Computed values

Co2Al2S5 in C2 / r2SCAN+rVV10 (remark: the magnetic order is undecided) / largest atomic moment 2.36 μB / magnetisation 0.20 T / lead of parallel spins over the best other order -96 meV per magnetic atom
Cu3VO6 in C2/c / r2SCAN meta-GGA (remark: the magnetic order is undecided) / largest atomic moment 0.57 μB / magnetisation 0.00 T
MnScO3 in Cc / r2SCAN meta-GGA / largest atomic moment 3.21 μB / magnetisation 0.00 T / lead of parallel spins over the best other order -14 meV per magnetic atom; vs experiment: MnScO3 (hexagonal YMnO3 type, P63cm): ordered moment 4 μB (for Mn, approximate, neutron diffraction)
YNiNbO5 in Imm2 / r2SCAN+U / largest atomic moment 1.61 μB / magnetisation 0.00 T / lead of parallel spins over the best other order -97 meV per magnetic atom
Cu2Si2O7 in R3 / r2SCAN+U (remark: the magnetic order is undecided) / largest atomic moment 1.20 μB / magnetisation 0.15 T / lead of parallel spins over the best other order -12 meV per magnetic atom
Fe2Co3Sn in P-3m1 / r2SCAN meta-GGA / largest atomic moment 3.16 μB / magnetisation 1.68 T / size of the spin polarisation at Fermi level 82 % / lead of parallel spins over the best other order 76 meV per magnetic atom
manganese(II) fluoride in Pbcn / r2SCAN+U+rVV10 / largest atomic moment 4.23 μB / magnetisation 0.00 T / lead of parallel spins over the best other order -18.6 meV per magnetic atom; vs experiment: MnF2 (rutile, P42/mnm): ordered moment 5 μB (for Mn)
Y5Pb3 in P63/mcm / r2SCAN+rVV10 (remark: the magnetic order is undecided) / largest atomic moment 0.04 μB / magnetisation 0.02 T / size of the spin polarisation at Fermi level 0.00 % / lead of parallel spins over the best other order 0.1 meV per magnetic atom